Simulation summary

monoclinic HfO2, W interstitial defect, net spin 0 μB at charge +4 and 1 μB at charge +3; HISS (remark: the spin is unsure; a lower electronic state was found; an unsure charge correction; the host also self-traps holes; such values missed their lab check); emission FWHM at 0 K for hole capture in charge state +3: 0.52 eV
diamond cubic Si in Fd-3m, No. 227, Li–Pt defect pair (Li_i–Pt_Si), net spin 0 μB at charge +1 and 1 μB at charge 0; r2SCAN (remark: the spin is unsure; such values missed their lab check); PL band width W(0 K) for electron capture by the +1 state: 0.08 eV; emission FWHM at 0 K for hole capture in charge state 0: 0.09 eV
4H-SiC, vacancy–Sc defect pair (V_C–Sc_Si), on the hexagonal site of C and the quasi-cubic site of Si, net spin 0 μB at charge -1 and 1 μB at charge -2; DD-r²SCAN (remark: the spin is unsure; a lower electronic state was found; such values missed their lab check); emission FWHM at 0 K for hole capture in charge state -2: 0.39 eV